Simulation summary

Compound & Symmetry & Case & Method & Result \\
\hline
As$_{2}$BIn & #156 & neutral O at an interstitial site (O$_\text{i}$), 36-site supercell & DFT-LDA & density of states within about 0.4 eV of the Fermi energy 0.178 states/eV per atom \\
Al$_{5}$GaN$_{6}$ & #8 & neutral vacant Al site (Va$_\text{Al}$) (site 5 of 5), 36-atom supercell, elemental reference states & SevenNet-l3i5+D3(BJ) (machine-learned potential) & formation energy 9.93 eV \\
In2Al3P5 & Cm & - & DFT (PBEsol) & unit cell dimension a 6.896 Å; b lattice parameter 3.981 Å; unit-cell parameter c 16.43 Å \\
HfZr3N4 & Pm-3m & - & WC & density of states within about 0.4 eV of the Fermi energy 0.330 states/eV per atom \\
Hf$_{2}$Pd & #225 & neutral O at an interstitial site (O$_\text{i}$), 24-site supercell, μ_Hf at the Hf-rich limit & MACE-MPA-0 (machine-learned potential) & formation energy -3.63 eV \\
ordered Sn$_{0.125}$Si$_{0.375}$Ge$_{0.5}$ & #160 & neutral vacant Ge site (Va$_\text{Ge}$) (site 3 of 4), 32-site supercell & DFT (PBE) & density of states within about 0.4 eV of the Fermi energy 0.218 states/eV per atom \\
In$_{2}$S$_{2}$Se & #9 & Br at the S position (Br$_\text{S}$) (site 2 of 2), x_Br = 12.5% & DFT (PBEsol) & unit cell dimension a 11.71 Å; b lattice parameter 6.752 Å; unit-cell parameter c 7.135 Å; average distance from the impurity site to the 4 nearest atoms 2.964 Å; relative change in volume per atom 3.744 % \\
löllingite-type ruthenium diarsenide & - & (010) surface plane, 12.3 Å thick & DFT (PBEsol) & average nearest-neighbor distance 2.403 Å; slab thickness d between the centres of the outermost atoms 11.00 Å; closest atom–atom distance 2.307 Å \\